{"formula": "Y2PtTe", "sg": "No. 166", "case": "(11-20) surface plane, film 6.1 angstroms in thickness", "xc": "hybrid DFT (HSE06)", "calculated band gap [eV]": 0.18}
{"formula": "ordered AlP0.8Sb0.2", "sg": "No. 82", "case": "(100) surface plane, film 17.7 angstroms in thickness", "xc": "BLYP+D3", "calculated band gap [eV]": 0.78}
{"formula": "Fe8Co4SiGe3", "sg": "No. 215", "xc": "hybrid DFT (HSE06)", "calculated band gap [eV]": 0.00}
{"formula": "SrAl", "sg": "No. 166", "case": "(11-20) surface plane, film 6.7 angstroms in thickness", "xc": "HSE03", "calculated band gap [eV]": 0.00}
{"formula": "MnZnF4", "sg": "No. 14", "xc": "HSEsol", "remark": "not the ground state", "calculated band gap [eV]": 3.43}
{"formula": "HfPt2O6", "sg": "P-31m", "case": "(10-11) surface, 12.5 Å film", "xc": "hybrid DFT (HSE06)", "calculated band gap [eV]": 1.74}
{"formula": "Hf3TiBi2P2", "sg": "No. 156", "xc": "hybrid DFT (HSE06)", "calculated band gap [eV]": 0.00}
{"formula": "SnGeSSe3", "sg": "No. 11", "case": "2D sheet, 1L nanosheet", "xc": "HSE06+D3", "calculated band gap [eV]": 1.04}
{"formula": "CaAl2Se4", "case": "(100) thin film, ≈7-Å-thick layer with the outermost Se substituted by S, indices in the ordered crystal's lattice basis", "xc": "hybrid DFT (HSE06)", "calculated band gap [eV]": 4.20}
{"formula": "InGa2Sb3", "sg": "Cmc21", "case": "(110) surface, 13.0 Å film", "xc": "HISS+SOC", "calculated band gap [eV]": 1.23}
{"formula": "In2Se5", "sg": "No. 12", "xc": "B3PW91", "calculated band gap [eV]": 1.93}
{"formula": "MgPd2Sb", "sg": "Fm-3m", "case": "(110) surface, 11.4 Å film", "xc": "r2SCAN+SOC", "calculated band gap [eV]": 0.00}
{"formula": "Fe4Pt2Pd3", "sg": "No. 12", "xc": "HSE12s", "calculated band gap [eV]": 0.00}
{"formula": "AgCu7", "case": "(100) thin film, ≈7-Å-thick layer", "xc": "N12-SX", "calculated band gap [eV]": 0.00}
{"formula": "Hf2CrB6", "sg": "No. 191", "case": "(10-10) surface plane, film 18.4 angstroms in thickness", "xc": "DFT (r2SCAN)", "calculated band gap [eV]": 0.00}
{"formula": "HfCu2In", "case": "(110) film, about 9 Å thick", "xc": "hybrid DFT (HSE06)", "calculated band gap [eV]": 0.00}